Computed values

Compound; Case; Functional; Remark; Harmonic O-H stretch wavenumber [cm-1]; O-H bond length [Å]; Bader charge of H [e]
interstitial H in amorphous InGaZnO4 of low density (5.53 g/cm³); charge +1, as a hydroxyl whose O is bonded to Ga at 2.12 Å, In at 2.23 Å, In at 2.27 Å, with the next O 2.44 Å from H; DFT-r2SCAN; "a learned potential made the glass; this method's wavenumbers just missed their lab check"; 3779; 0.964; 0.59